the gas-phase ligand exchange CuCl + SiH2Cl2 → CuH + SiHCl3 by ωB97M-V//ωB97X-D3(BJ) (remark: not checked against measurements) => activation enthalpy at 298 K (from separated reactants, singlet path) 29.6 kJ/mol
the gas-phase reaction cod → cyclo[CH2CHCHCH2CHCHCHCH] + H2, cod: 1,5-cyclooctadiene by PBE0-D3(BJ) (remark: the same calculation in ωB97M-V missed its lab check on main-group barriers) => activation enthalpy at 298 K (one step) 266.1 kJ/mol, activation entropy at 298 K and 1 bar (one step) -10 J/(mol K)
gas-phase reaction Hf(N(CH3)2)3Cp + HOSiH2OSiH2OH → Hf(OSiH2OSiH2OH)(N(CH3)2)3 + CpH, second reactant: a molecular model of a pair of neighbouring silanols; surface modeled: silica by r2SCAN-D4//ωB97X-D3(BJ) (remark: not checked against measurements; a proton relay through the neighboring OH wasn't searched, and can be far lower; another of the model's groups binds in the highest saddle, which may lie too low) => activation enthalpy at 298 K (from separated reactants, singlet path) -2.5 kJ/mol
gas-phase reaction SiMe(NMe2)3 + H2O → Si(NMe2)3(OH) + CH4 by r2SCAN-D4//PBE0-D3(BJ) (remark: not checked against measurements; the barrier from the reactants' complex may be much higher) => activation enthalpy at 298 K (one step, from separated reactants) 179.0 kJ/mol
gas-phase reaction Al(acac)I2 → Al(CH3)I2 + CH3C(O)CHCO, acac: acetylacetonate by r2SCAN+rVV10//PBE0-D3(BJ) (remark: the same calculation in ωB97M-V missed its lab check on main-group barriers; the saddle lies below the separated products; a bond opens before this saddle, over an unknown barrier) => activation enthalpy at 298 K (one step) 268.9 kJ/mol
reaction of SiH3Cl with SiH4 to form Si2H6 and HCl in the gas phase by ωB97M-V//ωB97X-D3(BJ) (remark: not checked against measurements) => activation enthalpy at 298 K (from separated reactants, singlet path) 245.3 kJ/mol
gas-phase reaction Al(CH3CH(CH2)CH3)2(CH2CHCH2) → Al(CH3CH(CH2)CH3)(CH2CHCH2)(CH3) + CH3CHCH2 by rev-vdW-DF2//PBE0-D3(BJ) (remark: the same calculation in ωB97M-V missed its lab check on main-group barriers; a bond opens before this saddle, over an unknown barrier) => activation enthalpy at 298 K (one step) 133.1 kJ/mol
gas-phase reaction SiH2(NHtBu)2 + H2O → SiH2(NHtBu)(OH) + tBuNH2 by CCSD(T)//PBE0-D3(BJ) (remark: not checked against measurements; the barrier from the reactants' complex may be much higher) => activation enthalpy at 298 K (one step, from separated reactants) 75.7 kJ/mol
the gas-phase reaction AlH2(NHMe) → AlH3 + HN=CH2 by r2SCAN-D4//PBE0-D3(BJ) (remark: not checked against measurements; the saddle lies below the separated products) => activation enthalpy at 298 K (one step) 146.7 kJ/mol
gas-phase reaction SiH3(NiPr2) + NH3 → SiH3(NH2) + HNiPr2 by r2SCAN-D4//PBE0-D3(BJ) (remark: not checked against measurements; the barrier from the reactants' complex may be much higher) => activation enthalpy at 298 K (one step, from separated reactants) 103.1 kJ/mol
reaction of ZnCl2 with Si2H6 to form Zn(SiH3)Cl and SiH3Cl in the gas phase by ωB97M-V//ωB97X-D3(BJ) (remark: not checked against measurements) => activation enthalpy at 298 K (from separated reactants, singlet path) 116.2 kJ/mol
gas-phase reaction SiCl3(NMe2) → SiHCl3 + MeN=CH2 by CCSD(T)//PBE0-D3(BJ) (remark: not checked against measurements) => activation enthalpy at 298 K (one step) 322.8 kJ/mol